* In₅GaAs₂P₄ (Pm): LDA formation energy -0.22 eV/atom